Q: What does r²SCAN give for Mg hopping between interstitial positions in gallium monophosphide (path: the lowest for long-range travel, charge +2) (remark: not checked against measurements)?
A: The lowest principal value of the saddle's elastic dipole less the ground state's orientation average (positive if it expands the crystal) is -2.5 eV, the middle principal value of the saddle's elastic dipole less the ground state's orientation average (positive if it expands the crystal) is 3.8 eV and the highest principal value of the saddle's elastic dipole less the ground state's orientation average (positive if it expands the crystal) is 3.8 eV.

Q: What does PBEsol give for K hopping between interstitial positions in 4H-carborundum (space group P63mc) (path: the lowest for long-range travel within one plane, charge +1) (remark: depends on the cell's size; not checked against measurements)?
A: The lowest principal value of the saddle's elastic dipole less the ground state's orientation average (positive if it expands the crystal) is -4.2 eV, the middle principal value of the saddle's elastic dipole less the ground state's orientation average (positive if it expands the crystal) is -3.6 eV and the highest principal value of the saddle's elastic dipole less the ground state's orientation average (positive if it expands the crystal) is 8.4 eV.

Q: What does HSE06 give for F migration by the vacancy mechanism in β-Ga2O3 (space group C2/m) (path: the lowest for long-range travel along one line, on O's site, paired with a vacancy of O, charge +1) (remark: a rival form or path lies close; not checked against measurements)?
A: The lowest principal value of the saddle's elastic dipole less the ground state's orientation average (positive if it expands the crystal) is -5.5 eV, the middle principal value of the saddle's elastic dipole less the ground state's orientation average (positive if it expands the crystal) is 5.8 eV and the highest principal value of the saddle's elastic dipole less the ground state's orientation average (positive if it expands the crystal) is 18.7 eV.

Task: estimate the HSE06 result for B hopping between interstitial positions in gallium monoarsenide (path: the lowest for long-range travel, charge -1) (remark: a rival form or path lies close; the same calculation in r2SCAN missed its lab check).
Answer: lowest principal value of the saddle's elastic dipole less the ground state's orientation average (positive if it expands the crystal) -1.2 eV, middle principal value of the saddle's elastic dipole less the ground state's orientation average (positive if it expands the crystal) 0.3 eV and highest principal value of the saddle's elastic dipole less the ground state's orientation average (positive if it expands the crystal) 3.8 eV

Q: What does PBEsol give for Mn hopping between interstitial positions in elemental silicon (path: the lowest for long-range travel, charge +1) (remark: the same calculation in r2SCAN missed its lab check)?
A: The lowest principal value of the saddle's elastic dipole less the ground state's orientation average (positive if it expands the crystal) is 2.9 eV, the middle principal value of the saddle's elastic dipole less the ground state's orientation average (positive if it expands the crystal) is 4.1 eV and the highest principal value of the saddle's elastic dipole less the ground state's orientation average (positive if it expands the crystal) is 6.1 eV.

Q: What does HSE06 give for diffusion of the La_{Al}-V_{Al} complex in aluminium nitride (path: the lowest for long-range travel within one plane, charge -3) (remark: not checked against measurements)?
A: The lowest principal value of the saddle's elastic dipole less the ground state's orientation average (positive if it expands the crystal) is -8.2 eV, the middle principal value of the saddle's elastic dipole less the ground state's orientation average (positive if it expands the crystal) is -4.5 eV and the highest principal value of the saddle's elastic dipole less the ground state's orientation average (positive if it expands the crystal) is 16.9 eV.

Q: What does HSE06 give for H hopping between interstitial positions in alpha-aluminum(III) oxide (path: the lowest for long-range travel, charge -1) (remark: not checked against measurements)?
A: The lowest principal value of the saddle's elastic dipole less the ground state's orientation average (positive if it expands the crystal) is -8.2 eV, the middle principal value of the saddle's elastic dipole less the ground state's orientation average (positive if it expands the crystal) is 8.1 eV and the highest principal value of the saddle's elastic dipole less the ground state's orientation average (positive if it expands the crystal) is 10.5 eV.

Task: estimate the r²SCAN result for Cl hopping between interstitial positions in rhombohedral lanthanum aluminium oxide (path: the lowest for long-range travel, charge +1) (remark: rough, as the host's stress is far from linear; a rival form or path lies close; depends on the cell's size; not checked against measurements).
Answer: lowest principal value of the saddle's elastic dipole less the ground state's orientation average (positive if it expands the crystal) -9.2 eV, middle principal value of the saddle's elastic dipole less the ground state's orientation average (positive if it expands the crystal) -5.7 eV and highest principal value of the saddle's elastic dipole less the ground state's orientation average (positive if it expands the crystal) 14.5 eV